We ran RPBE//rev-vdW-DF2 on CH₂CHC* → CH₂CC* + H* on the Al-terminated Al₃Ti(110) surface and found that its activation barrier from the adsorbed reactant is 1.23 eV.
When MoI₂(ads) → MoI(ads) + I(ads) on Si-terminated tetragonal MoSi₂(112) is calculated with r2SCAN+rVV10//rev-vdW-DF2 (remark: the same calculation in rev-vdW-DF2 missed its lab check), the activation barrier from the adsorbed reactant is 0.45 eV.